Calculated properties

- surface reaction Ti(CH$_3$)Cl$_3$* + AlH$_2$* → Ti(CH$_3$)Cl$_2$* + AlH$_2$Cl* on the Al-terminated γ-TiAl(110) surface: RPBE//rev-vdW-DF2 (remark: this method puts whole depositions too far uphill; a bond is so stretched that an adsorbate may be little more than its pieces; may include the slab's own magnetism) surface reaction energy ΔE, each adsorbate in its own cell -0.11 eV
- uncovered (0001) face of cobalt, N atom (in C6H6N; bonded to H and C, and to 2 Co of the surface) of the adsorbed product of the step aniline → NHPh* + H* (aniline dissociates at a bond to H), areal coverage of 1.19 per square nanometer: r2SCAN ΔSCF on r2SCAN+rVV10 geometries (remark: its lab check passed, but had no case like this; the product may have lower forms) N 1s core-level binding energy relative to E$_F$ (calibrated against one experimental peak) 398.22 eV
- P-for-Si substitution at the (114)[1$\bar{1}$0] symmetric tilt grain boundary in MoSi$_2$ with the C11b structure, on a Si site at a distance of 1.6 Å from the grain boundary plane, 1 solute atom per 0.81 nm² of boundary: r²SCAN (remark: not checked against measurements) segregation energy relative to a substitutional site in bulk MoSi$_2$ (negative = favorable segregation) -0.20 eV
- β-Si$_3$N$_4$, $\mathrm{P_{Si}}$–$\mathrm{P_{Si}}$ pair, charge -1, spin 1/2, about C1 symmetry, nucleus: Si with 4 N at 1.73 to 1.75 Å, 2.88 Å from the atom with the most spin: HSE (remark: this charge is never the stable one; the isotropic part lacks core polarization) smallest-magnitude principal value of the ²⁹Si hyperfine tensor -27.2 MHz, intermediate-magnitude principal value of the ²⁹Si hyperfine tensor -27.8 MHz, largest-magnitude principal component of A(²⁹Si) -33.9 MHz
- MgO in Fm-3m, interstitial O, charge -1, spin 1/2, about D3d symmetry, nucleus: O with 6 Mg at 2.00 to 2.25 Å, 2.47 Å from the atom with the most spin, mean of 6 alike: r2SCAN on HSE06 geometries (remark: this charge is never the stable one; in a test radical the isotropic part was over 25% off the all-electron value) isotropic ¹⁷O hyperfine constant A$_{iso}$ -9.11 MHz, ¹⁷O axial hyperfine parameter b with A∥ = a + 2b -2.66 MHz
- missing O atom near the interface of amorphous ZrO$_2$ with amorphous Al$_2$O$_3$, 1.9 Å into the amorphous Al2O3 from interface 1, total charge +1, reaction: H in the O vacancy → the vacancy + H on a nearby anion: HISS (remark: one path at one site in one model; the reactants have a lower arrangement; the products have a lower arrangement; not checked against measurements) reaction energy 1.08 eV
- aqueous-phase Ge–H bond breaking by F⁻ attack on a Ge(GeH$_3$)(OH)$_2$–H cluster representing germanium, microsolvated by 3 extra waters, 1 mol/L etchant, associative route: LC-ωPBE-D3(BJ)/SMD//B3LYP-D4 (remark: this method missed its lab check) Gibbs free energy of the product complex relative to the separated reactants at 25 °C 20.5 kJ mol⁻¹
- bare Ru(0001), Cl atom (bonded to 3 Ru of the surface) of reacted SiMeCl3 (split into CH3Cl2Si (on Ru) and Cl (on Ru)), coverage 0.99 per nm²: r2SCAN+rVV10 (remark: other products may be lower) shortest adsorbate–surface Cl–Ru distance 2.45 Å, d$_{max}$(Cl–Ru_surf) 2.51 Å, vertical position with respect to the top non-H surface atom prior to adsorption 1.9 Å
- hydroxylated α-Al$_2$O$_3$(0001) (15.3 bridging OH/nm²), C atom (in C9H24HfN3; bonded to 2 H, N and C; one of 3 alike) of the adsorbed product of the step O-H* + Hf(NEtMe)4 → O-Hf(NEtMe)3* + HNEtMe, areal coverage of 0.73 per square nanometer: r2SCAN on r2SCAN+rVV10 geometries (remark: the product may have lower forms) atoms-in-molecules (AIM) charge on C in the ground state 0.41 e, net Bader charge of the core-ionized carbon atom, core-hole charge included -0.72 e, adsorbate Bader electron gain in the core-hole state (overstates charge transfer) 0.11, highest minus lowest initial-state C 1s core-level shift (CLS) among like atoms 0.18 eV
- Hf$_{0.5}$Zr$_{0.5}$O$_2$:Gd (Pca2₁, 6.25% cation-site substitution, 1.56% of O sites vacant for charge balance), lattice-matched to the polar phase's (001) plane under +3% biaxial strain, own minimum-energy orientation, cation disorder from a single Hf$_{15}$Zr$_{15}$Gd$_2$O$_{63}$ SQS: GGA-PBEsol (remark: not checked against measurements; 4f levels left out) calculated band gap (counting any defect levels) 3.46 eV
- N_O defect in a-Ga-Zn-O (Ga/Zn = 1/5), at an O position whose bonds to Zn were 1.89, 1.94, 1.96 and 2.19 Å long before the defect was created: r²SCAN (remark: a learned potential made the glass; not checked against measurements, and a related check on crystals missed; one site in one model) transition level (+1/−1) above E$_v$ 0.75 eV
- P42/nmc tetragonal Hf$_{0.5}$Zr$_{0.5}$O$_2$, La on 12.5% of cation sites, compensating O vacancies on 3.12% of O sites, lattice-matched to the polar phase's (111) plane under -2% biaxial strain, own minimum-energy orientation, cation disorder from a single Hf$_{14}$Zr$_{14}$La$_4$O$_{62}$ SQS: r2SCAN+rVV10 (remark: this method missed its lab check; the tetragonal cell is distorted, and is tetragonal only on average) ⟨ε^S⟩, static relative permittivity 30.5, static permittivity normal to the film at fixed strain, with its fourfold axis at about 55° to the film's normal 38.0, lowest principal static κ at fixed strain 24.1, middle eigenvalue of the static dielectric tensor at fixed strain 27.5, largest principal static relative permittivity ε^S 39.9